Simulation summary

RPBE on r2SCAN geometries predicts that the N primary knock-on atom (PKA) in hexagonal AlN (aluminum nitride) (No. 186) (hexagonal wurtzite lattice, struck atom bound to 4 aluminum atoms, cell of 192 atoms at 0 K, a single 20.6 eV recoil in the [-1 0.57 0.43 0.55] direction, 33° from heading straight for a bonded atom, initial line of flight missing the aluminum atom 1.6 Å ahead by 1.0 Å) (remark: not checked against measurements) has a trajectory's peak potential energy above that of the defect-free crystal of 16.68 eV. r2SCAN molecular dynamics gives the Si primary knock-on atom (PKA) in cubic Si (silicon) (No. 227) (struck atom bonded to 4 Si, 24.8 eV transferred, single event, 144 atoms per cell, 0 K, initial momentum along [0.33 0.32 1], 30° off the direction to a bonded atom, Si lying 2.0 Å downrange at a lateral offset of 1.2 Å) a potential energy increase ΔU with respect to the ideal lattice after 3.47 fs of 1.64 eV, a potential energy increase ΔU with respect to the ideal lattice after 5.28 fs of 3.88 eV, a potential energy increase ΔU with respect to the ideal lattice after 7.2 fs of 6.80 eV, a potential energy increase ΔU with respect to the ideal lattice after 11.67 fs of 8.50 eV, a potential energy increase ΔU with respect to the ideal lattice after 16.75 fs of 6.43 eV and a potential energy increase ΔU with respect to the ideal lattice after 24.58 fs of 7.76 eV. HSE06 on r2SCAN geometries predicts that the Ge primary knock-on atom (PKA) in cubic Ge (germanium) (No. 227) (individual trajectory, 144-atom cell, T = 0 K, struck atom bound to 4 Ge atoms and given 11.9 eV of kinetic energy, directed about 3° from [111] and 3° from the direction of a bonding partner, Ge atom 2.5 Å forward along the recoil axis at a lateral offset of 0.1 Å) (remark: not checked against measurements) has a trajectory's peak potential energy above that of the defect-free crystal of 9.70 eV. RPBE on r2SCAN geometries predicts that the O primary knock-on atom (PKA) in HfO2 (hafnium oxide) (baddeleyite-type monoclinic phase with a < b < c and β = 99°, 192-atom cell, T = 0 K, one run, primary knock-on atom bonded to 4 Hf, launched with 20.6 eV at ~3° off [-100] and 43° from head-on with a bonded neighbour, aimed to miss the O atom 2.2 Å ahead by 1.2 Å) (remark: not checked against measurements; may be off, as a trajectory didn't conserve energy well) has a trajectory's peak potential energy above that of the defect-free crystal of 13.80 eV. RPBE on r2SCAN geometries gives the N primary knock-on atom (PKA) in Si3N4 (silicon nitride) (β-Si3N4 structure, on a threefold axis, bonded to 3 Si, 182-atom cell at 0 K, kicked along [-0.81 1 -0.19 -0.42], 18° from pointing at a bonded neighbour, on a line that passes 0.6 Å from the Si atom 1.6 Å ahead, one trajectory after a recoil of 32.6 eV) (remark: not checked against measurements) a trajectory's peak potential energy above that of the defect-free crystal of 24.29 eV. RPBE on r2SCAN geometries predicts that the Ge primary knock-on atom (PKA) in cubic ordered Si0.5Ge0.5 (No. 216) (struck atom bonded to 4 Si, 18.8 eV transferred, single event, 144 atoms per cell, 0 K, initial momentum along [0.17 -1 0.01], 48° off the direction to a bonded atom, Si lying 4.3 Å downrange at a lateral offset of 1.6 Å) (remark: not checked against measurements) has a trajectory's peak potential energy above that of the defect-free crystal of 13.50 eV. r2SCAN molecular dynamics gives the C primary knock-on atom (PKA) in cubic SiC (silicon carbide) (No. 216) (E_recoil = 22.6 eV, single run, T = 0 K, N = 184 atoms, CN = 4 (Si), PKA direction [1 0.08 0.09], 55° off the PKA→Si bond vector, impact parameter b = 0.5 Å to C 4.3 Å ahead) a potential energy increase ΔU with respect to the ideal lattice after 24.09 fs of 15.79 eV, a potential energy increase ΔU with respect to the ideal lattice after 35.84 fs of 16.99 eV, a potential energy increase ΔU with respect to the ideal lattice after 53.47 fs of 18.05 eV, a potential energy increase ΔU with respect to the ideal lattice after 81.38 fs of 17.30 eV, a potential energy increase ΔU with respect to the ideal lattice after 120.21 fs of 16.85 eV and a potential energy increase ΔU with respect to the ideal lattice after 181.32 fs of 15.88 eV. r²SCAN gives the O primary knock-on atom (PKA) in Si2N2O (disilicon dinitride oxide) (sinoite phase, lattice parameters c < b < a, knock-on atom bound to 2 Si, supercell of 200 atoms at 0 K, launched with 10.9 eV in the [-0.25 0.08 -1] direction, 75° from head-on toward a bonded neighbour, Si atom 4.8 Å ahead and 0.5 Å off the launch line, single run) (remark: not checked against measurements) a trajectory's peak potential energy above that of the defect-free crystal of 9.38 eV.